Computed values

orthorhombic Hf₃AlN(001) surface in Cmcm, top layer Hf, then N / r2SCAN / work function Φ 3.6 eV
tetragonal V₇Ge(001) surface in I4/mmm, top layer 2 V, then 2 V and 2 V / r2SCAN / work function Φ 3.6 eV
orthorhombic CaCuIn₂(010) surface in Cmcm, top layer Ca, then 2 In / r2SCAN / work function Φ 3.0 eV
Y5Al3C4 in P4/mbm, (100) surface, ending in C over C and Al / r2SCAN / work function Φ 3.4 eV
β-MgPd3 in Pm-3m, (110) surface, ending in MgPd over 2 Pd / r2SCAN / work function Φ 4.1 eV
CaLaSb4 in Cmmm, (111) surface, ending in Sb over Sb and CaLa / r2SCAN+rVV10 / work function Φ 4.2 eV
tetragonal Y₅ScMg₄(001) surface in P4/mmm, top layer Mg, then Y, Mg, Y, Mg and Y / r2SCAN / work function Φ 3.5 eV
delta-Ti₃Hg(110) surface, top layer a half-occupied layer of TiHg, then 2 Ti / r2SCAN / work function Φ 3.9 eV
orthorhombic Ba₂Pd₅In₄(111) surface in Fmmm, top layer Ba, then In / r2SCAN / work function Φ 2.5 eV
Hf3TaC4 in R-3m, (01-18) surface, ending in Hf3TaC4 over Hf3TaC4 / r2SCAN / work function Φ 3.6 eV
BaBi3 in Pm-3m, (110) surface, ending in BaBi over 2 Bi / r2SCAN+rVV10 / work function Φ 2.9 eV
tetragonal Sr₂Zn₄AlSi₃(112) surface in P-4m2, top layer ZnSi, then Sr₂Zn₂AlSi / r2SCAN / work function Φ 3.8 eV